Calculated properties

When Ru2Ni5Ge2Si2 (P3m1) is calculated with optB88-vdW, the electronic DOS in a window of about ±0.4 eV centered on the Fermi energy is 0.579 states/eV per atom.

We ran HSE06 on NbWMo6 (P4/mmm) and found that its electronic DOS in a window of about ±0.4 eV centered on the Fermi energy is 0.386 states/eV per atom.

We ran TM on LaRu2Ga3 (P6/mmm) and found that its electronic DOS in a window of about ±0.4 eV centered on the Fermi energy is 0.802 states/eV per atom.

We ran BEEF-vdW on WPt4 (I4/m) and found that its electronic DOS in a window of about ±0.4 eV centered on the Fermi energy is 0.820 states/eV per atom.

When Co1 Cu3 Sc4 (P4/mmm, No. 123) is calculated with GGA-PBEsol, the electronic DOS in a window of about ±0.4 eV centered on the Fermi energy is 0.773 states/eV per atom, the spin polarisation near the Fermi level is -0.75 % and the largest single-site spin moment (m_max) is 0.539 Bohr magnetons.

We ran HSE06 on Hf3 Si2 (P4/mbm, No. 127) and found that its electronic DOS in a window of about ±0.4 eV centered on the Fermi energy is 0.501 states/eV per atom.

When ordered Sc3Al0.5Ga0.5O (Fmmm, No. 69) is calculated with HSE03, the electronic DOS in a window of about ±0.4 eV centered on the Fermi energy is 0.438 states/eV per atom, the VRH shear modulus G is 37.94 GPa, the isotropic Young's modulus in the Voigt–Reuss–Hill (VRH) scheme is 100.8 GPa, the ω_max(Γ) of the simulation cell is 524.2 cm^-1, the mixing enthalpy with respect to Pmmm Sc3GaO and Pmmm Sc3AlO is 1.670 meV/atom and the ν_H is 0.328.

We ran r²SCAN+SOC on C1 Hf3 N3 Zr3 (Cm, No. 8) and found that its electronic DOS in a window of about ±0.4 eV centered on the Fermi energy is 0.472 states/eV per atom.

When ordered Ta0.75Nb0.25C (R-3m, No. 166) is calculated with HSE06, the electronic DOS in a window of about ±0.4 eV centered on the Fermi energy is 0.266 states/eV per atom.

We ran GGA-PBEsol on the point defect Pd_Ru in Al5 Ru1 (I4/mcm, No. 140) (1 out of 8) and found that its electronic DOS in a window of about ±0.4 eV centered on the Fermi energy is 0.418 states/eV per atom.

When Al3 Co1 Pd2 (P4/mmm, No. 123) is calculated with r²SCAN, the electronic DOS in a window of about ±0.4 eV centered on the Fermi energy is 0.367 states/eV per atom, the spin polarisation near the Fermi level is -0.86 % and the largest single-site spin moment (m_max) is 0.782 Bohr magnetons.

When Bi substituting for Sb (5-fold site) in La2Pd4AgSb3 (C222) (1 in 9) is calculated with r²SCAN+SOC, the electronic DOS in a window of about ±0.4 eV centered on the Fermi energy is 0.390 states/eV per atom.

When Lu substituting for Ru in RuB2 (Pmmn) (1 in 8) is calculated with r²SCAN+SOC, the electronic DOS in a window of about ±0.4 eV centered on the Fermi energy is 0.269 states/eV per atom.

We ran AM05 on As4 Cu3 Mn1 Sr2 (P-4m2, No. 115) (remark: not the ground state) and found that its electronic DOS in a window of about ±0.4 eV centered on the Fermi energy is 0.344 states/eV per atom, its spin polarisation near the Fermi level is -12.37 % and its largest single-site spin moment (m_max) is 3.809 Bohr magnetons.

When Au1 Si2 Sr1 Zn1 (I-4m2, No. 119) is calculated with r²SCAN, the electronic DOS in a window of about ±0.4 eV centered on the Fermi energy is 0.218 states/eV per atom.

When Ce substituting for W in W (Im-3m) (1 in 32) is calculated with HSE06, the electronic DOS in a window of about ±0.4 eV centered on the Fermi energy is 0.329 states/eV per atom.